Crystal; Space group; Functional; Remark; Energy of formation [eV per atom]
CsLiCdO2; C2/m, no. 12; DFT (LDA); doubtful: it includes the strain energy of another functional's geometry; -1.56
ordered BeZn1.5Cd0.5Se2Te; P1, no. 1; DFT-PBEsol; -; -0.55